Simulation summary

r²SCAN ΔSCF on r²SCAN+rVV10 geometries gives a surface Al atom (bonded to 5 O, and to O of the adsorbate; 2.0 Å below the adsorbate-free surface's top heavy atom) beside intact adsorbed EtOH on amorphous Al2O3 surface at a coverage of 7.2 OH per nm² (0.90 nm⁻² coverage) (remark: one small patch, and a learned potential made the glass; the surface is metastable, as it has a lower form; its calibration, in a metal, may not carry over) an Al 2p3/2 core-electron binding energy (CEBE) from the adsorbate-free substrate's vacuum level on a scale anchored to one measured line of 80.00 eV.